{"compound": "a regular Si-Si bond near the interface of SiO2 on Si(001) (model 3)", "system": "1.6 Å into the Si from interface 1, total charge 0, reaction: Si-Si + HCl → Si-Cl + H-Si", "method": "r2SCAN+rVV10", "remark": "one path at one site in one model; not checked against measurements", "initial-state energy relative to the isolated neutral site and gas-phase HCl [eV]": 0.22, "final-state energy relative to the isolated neutral site and gas-phase HCl [eV]": 0.70}